Calculated properties

| formula | space group | case | functional | magnetic moment [μ_B/atom] | experiment |
|---|---|---|---|---|---|
| Fe4CoNi3 | I4/mmm | +3% uniaxial strain along [001] | WC | 1.68 | - |
| Ni4SiGeO8 | F-43m | under biaxial strain of -4.5% in the (001) plane | DFT-PBE | 0.57 | - |
| CuGe2SnO5 | P3m1 | under biaxial strain of +1.5% in the (0001) plane | rev-vdW-DF2 | 0.03 | - |
| lanthanum cobalt oxide (LaCoO3) | Imma | - | DFT-PBEsol | 0.25 | LaCoO3 (phase not stated): saturation moment per atom = 0.12 μB (10 K, tensile-strained epitaxial film on LSAT(110), magnetization curve) |